{"compound": "GdLaO2", "space_group": "R-3m", "method": "PET-OMat-S (machine-learned potential)", "V/N [A^3/atom]": 16.1}